Simulation summary

monoclinic discandium trisulfide (space group C2/m, No. 12), F_S center, site 4i at 0.26 0 0.76 by DD-RSH-CAM -> E(1+/0) - E_VBM 2.27 eV, E_CBM - E(1+/0) 0.01 eV
triclinic AgP15 (space group P-1, No. 2), V_P center, site 2i at 0.37 0.55 0.63 by r2SCAN+rVV10 with HSE06 band edges (remark: further charges may be stable) -> emission FWHM at 300 K for hole capture in charge state -1 0.23 eV